First-principles data

Task: estimate the r2SCAN result for C on O's site next to Sc on Hf's site in monoclinic HfO2 in P21/c (in its lowest form at each charge) (remark: its two charges lie on unlike sites or axes; not checked against measurements).
Answer: (+2/+3) CTL above the VBM 1.87 eV, pressure coefficient of the (+3/+2) transition level relative to the valence band maximum -38 meV/GPa and pressure coefficient of the depth of the (+3/+2) charge transition level below the conduction band edge 44 meV/GPa